Computed values

silicon nitride (Si3N4) [P63/m], β-Si3N4 structure, under hydrostatic tensile stress
functional: DFT (r2SCAN)
triaxial modulus 3B (three times the bulk modulus): 765 GPa

indium phosphide (InP) [F-43m], under negative hydrostatic pressure
functional: DFT (r2SCAN)
triaxial modulus 3B (three times the bulk modulus): 204 GPa